Calculations on a layer of OH adsorbed on the silicon-terminated (021) face of ZrSi₂ (indexed with c < a < b) (lateral cell area: 0.92 nm²) with optB88-vdW//rev-vdW-DF2 (remark: not checked against measurements; the surface itself rearranges; at best metastable in rev-vdW-DF2; lies above a mixture of thinner and denser layers in rev-vdW-DF2; may be far too high, as forms that rebuild the surface were set aside) yield a mean energy of formation per adsorbate from H₂O(g) and H₂(g) at 16.4 per nm² of -1.12 eV.
With RPBE//rev-vdW-DF2, we obtain for CH₃C adsorbed on Rh(211) (lateral cell area: 1.07 nm²) a mean energy of formation per adsorbate from CH₄(g) and H₂(g) at 9.4 per nm² of 2.40 eV and a mean energy of formation per adsorbate from CH₄(g) and H₂(g) at 11.2 per nm² of 2.78 eV.
With RPBE//rev-vdW-DF2, we obtain for an adlayer of atomic F on Al/Rh-terminated RhAl(110) (1.01 nm² cell) (remark: not checked against measurements) an average formation energy per adsorbed species at 1.0 per square nanometre, relative to F₂ in the gas phase of -3.31 eV, an average formation energy per adsorbed species at 4.0 per square nanometre, relative to F₂ in the gas phase of -3.28 eV, an average formation energy per adsorbed species at 5.9 per square nanometre, relative to F₂ in the gas phase of -3.28 eV and an average formation energy per adsorbed species at 7.9 per square nanometre, relative to F₂ in the gas phase of -3.23 eV.
Calculations on an adlayer of MoCp on Mo(110) (lateral cell area: 1.75 nm²) with optB88-vdW//rev-vdW-DF2 (remark: not checked against measurements) yield an average formation energy per adsorbate with respect to solid Mo, CH₄ gas and H₂ gas, 0.6 adsorbates/nm² of 4.89 eV, an average formation energy per adsorbate with respect to solid Mo, CH₄ gas and H₂ gas, 1.7 adsorbates/nm² of 4.32 eV, an average formation energy per adsorbate with respect to solid Mo, CH₄ gas and H₂ gas, 2.9 adsorbates/nm² of 4.50 eV, an average formation energy per adsorbate with respect to solid Mo, CH₄ gas and H₂ gas, 3.4 adsorbates/nm² of 4.54 eV and an average formation energy per adsorbate with respect to solid Mo, CH₄ gas and H₂ gas, 4.0 adsorbates/nm² of 4.61 eV.
Calculations on HfN(100) slab with Hf/N termination and a NH adsorbate layer (lateral cell area: 1.03 nm²) with RPBE//rev-vdW-DF2 (remark: not checked against measurements; the surface itself rearranges; the program warned about an electronic state) yield a mean energy of formation per adsorbate from NH₃(g) and H₂(g) at 3.9 per nm² of 0.04 eV.
With optB88-vdW//rev-vdW-DF2, we obtain for an adlayer of Me-amd on Ru(0001) (1.02 nm² cell, Me-amd: N,N'-dimethylacetamidinate) (remark: not checked against measurements; a forced packing, past saturation) a coverage-dependent average formation energy per adsorbate, θ = 4.9 nm⁻², relative to CH₄, NH₃ and H₂ in the gas phase of 4.12 eV and a coverage-dependent average formation energy per adsorbate, θ = 5.9 nm⁻², relative to CH₄, NH₃ and H₂ in the gas phase of 5.11 eV.
Calculations on an adlayer of TiCp on Si-terminated C49-TiSi2(021) (axes a < c < b) (1.36 nm² cell) with rev-vdW-DF2 (remark: not checked against measurements; at best metastable in rev-vdW-DF2) yield an average formation energy per adsorbate with respect to solid Ti, CH₄ gas and H₂ gas, 4.4 adsorbates/nm² of 4.04 eV.
Calculations on P/RhSi(011) with Si termination (MnP-type, b < a < c setting) (lateral cell area: 1.58 nm²) with r2SCAN+rVV10//rev-vdW-DF2 (remark: not checked against measurements; at best metastable in rev-vdW-DF2; lies above a mixture of thinner and denser layers in rev-vdW-DF2) yield a mean energy of formation per adsorbate from PH₃(g) and H₂(g) at 15.8 per nm² of -0.39 eV.